{"compound": "CuOs₂Rh₅", "space_group": "I4/mmm, tetragonal", "method": "PBEsol+DMFT", "largest lasting magnetic moment of any d shell in the paramagnetic regime [Bohr magnetons]": 0.100, "max. instantaneous d moment [Bohr magnetons]": 1.296, "quasiparticle mass enhancement": 1.091}
{"compound": "monoclinic Ga₂Se₃", "system": "+1.8% shear strain between [100] and [010]", "method": "DFT-HSE06", "computed electronic band gap [eV]": 2.1, "observed": "unstrained Ga2Se3 (β, Cc): band gap 1.98 eV (300 K, indirect, optical absorption)"}